Computed values

| Compound | System | Method | Remark | E^f (q = +2) [eV] | E^f (q = +1) [eV] | E^f (q = 0) [eV] | E^f (q = -1) [eV] |
|---|---|---|---|---|---|---|---|
| O vacancy near the interface of nitrided SiO2 on 4H-SiC(11-20) | 0.6 Å into the amorphous SiO2 from interface 1, at a site bonded to 2 Si, Fermi level at the VBM of 4H-SiC, against O2 molecules | DFT (r2SCAN) | one site in one model; not checked against measurements | 6.30 | 6.17 | 6.03 | 10.27 |